Computed values

crystal  space group  theory  result
Mn2TeI8  C2/m  r2SCAN+U+rVV10  mean Bader charge (Mn) 1.16 e; mean Bader charge (Te) 0.83 e; mean Bader charge (I) -0.39 e
V2Rh3In  P4/mmm  r2SCAN meta-GGA  log moment slope with log volume 2.08; hydrostatic bulk modulus 203 GPa
Mn2PtAuSb2  R3m  r2SCAN meta-GGA  sizes of spin moments (with spin-orbit coupling, Mn) 4.26 μB; sizes of spin moments (with spin-orbit coupling, Pt) 0.16 μB; net spin moment (with spin-orbit coupling) 9.06 μB per formula unit
Ag3PdBr7  Cm  r2SCAN+rVV10  mean electron mass 0.73 m_e